{"compound": "wurtzite AlN", "space_group": "P63mc", "system": "Pb on Al's site, charge +1", "method": "PBEsol (partly with r2SCAN force constants) + T-matrix", "remark": "not checked against measurements; the defect's scattering is probably a little low; a charged defect's resonance can depend on the cell's size; from a small supercell, whose images affect the defect strongly", "f_res,min from the phonon scattering phase shifts, sharp or broad resonance [THz]": 2.9}
{"compound": "4H-carborundum", "system": "H_C defect, 4H polytype, H displaced from the quasi-cubic C site, q = -1", "method": "PBEsol (partly with r2SCAN force constants) + T-matrix", "remark": "not checked against measurements; the defect's scattering is probably a little low; a charged defect's resonance can depend on the cell's size; from a small supercell, whose images affect the defect strongly; rough, as a distortion around the defect is nearly unstable", "f_res,min from the phonon scattering phase shifts, sharp or broad resonance [THz]": 3.4}
{"compound": "alpha-aluminium oxide", "system": "Zn_i defect, net charge +2 e", "method": "HSE06 (partly with r2SCAN force constants) + T-matrix", "remark": "not checked against measurements; the defect's scattering is probably a little low; a charged defect's resonance can depend on the cell's size", "f_res,min from the phonon scattering phase shifts, sharp or broad resonance [THz]": 4.5}
{"compound": "rhombohedral ZnInGaO4 (IGZO)", "space_group": "R3m", "system": "Fe_In defect, ordered model, q = +2, spin moment 3 μB", "method": "HSE06 (partly with r2SCAN force constants) + T-matrix", "remark": "not checked against measurements; the defect's scattering is probably a little low; a charged defect's resonance can depend on the cell's size; leaves out scattering by the defect's spin or reorientation; the change in the bonds probably reaches beyond the atoms calculated; the real, disordered material conducts heat much less well", "f_res,min from the phonon scattering phase shifts, sharp or broad resonance [THz]": 2.5}
{"compound": "cubic C (carbon)", "space_group": "Fd-3m", "system": "S_C defect, net charge +2 e", "method": "PBEsol (partly with r2SCAN force constants) + T-matrix", "remark": "not checked against measurements; from a small supercell, whose images affect the defect strongly", "f_res,min from the phonon scattering phase shifts, sharp or broad resonance [THz]": 14}
{"compound": "InP (indium(III) phosphide)", "system": "H_i defect, net charge -1 e", "method": "r2SCAN + T-matrix", "remark": "not checked against measurements; the defect's scattering is probably a little low; a charged defect's resonance can depend on the cell's size; rough, as an atom is too loosely held to be harmonic", "f_res,min from the phonon scattering phase shifts, sharp or broad resonance [THz]": 0.35}
{"compound": "beta-trisilicon tetranitride", "system": "Mg_Si defect, net charge -2 e", "method": "r2SCAN + T-matrix", "remark": "not checked against measurements; the defect's scattering is probably a little low; a charged defect's resonance can depend on the cell's size; this method makes the pure crystal's conductivity far too high", "f_res,min from the phonon scattering phase shifts, sharp or broad resonance [THz]": 6.7}
{"compound": "AlSb (aluminium antimonide)", "system": "Fe_i defect, uncharged, 2 unpaired e⁻", "method": "PBEsol (partly with r2SCAN force constants) + T-matrix", "remark": "not checked against measurements; leaves out scattering by the defect's spin or reorientation", "f_res,min from the phonon scattering phase shifts, sharp or broad resonance [THz]": 2.9}
{"compound": "diamond cubic Si", "space_group": "Fd-3m", "system": "H on Si's site, charge +1, H relaxed off the site, like an interstitial beside a vacancy", "method": "PBEsol (partly with r2SCAN force constants) + T-matrix", "remark": "not checked against measurements; from a small supercell, whose images affect the defect strongly; rough, as an atom is too loosely held to be harmonic; sensitive to a small gap between the defect's levels", "f_res,min from the phonon scattering phase shifts, sharp or broad resonance [THz]": 1.2}
{"compound": "AlAs (aluminium arsenide)", "system": "O_As defect, net charge +1, off-centre O in the optimised geometry", "method": "PBEsol (partly with r2SCAN force constants) + T-matrix", "remark": "not checked against measurements; the defect's scattering is probably a little low; a charged defect's resonance can depend on the cell's size", "f_res,min from the phonon scattering phase shifts, sharp or broad resonance [THz]": 4.1}
{"compound": "BN", "space_group": "F-43m", "system": "As on N's site, neutral", "method": "r2SCAN + T-matrix", "remark": "not checked against measurements", "f_res,min from the phonon scattering phase shifts, sharp or broad resonance [THz]": 8.7}